Calculated properties

At the PBEsol level, the gallium impurity atom on the (111) facet of Cu (Fm-3m, no. 225) ((332) vicinal, no reconstruction, step B (close-packed, triangular microfacet), 11.7 Å terraces, 1 Ga/7.6 Å of step, vs. first-layer Ga_Cu at mid-terrace) (remark: not checked against measurements; sensitive to the k-mesh) shows a site energy E_site of an impurity substituting for a host Cu atom in the step-edge row of -0.07 eV, a site energy E_site of an impurity substituting for an outermost-layer Cu atom at the bottom of the step of 0.29 eV, an energy of the adatom site at the step, with the extra Cu atom at its bulk chemical potential of 0.28 eV and an energy of the terrace adatom site, with the extra Cu atom at its bulk chemical potential of 0.88 eV.
At the HSE06 level, Sn on Ga's site next to a vacancy of N in wurtzite GaN (P63mc) (charge +1, spin 1/2, about C1 symmetry, nucleus: Ga with 3 N at 1.92 to 1.96 Å, with the most spin) (remark: the isotropic part lacks core polarization) shows a ⁶⁹Ga isotropic hyperfine coupling of 703 MHz and a dipolar hyperfine coupling T(⁶⁹Ga) (A∥ = A_iso + 2T) of 38.9 MHz.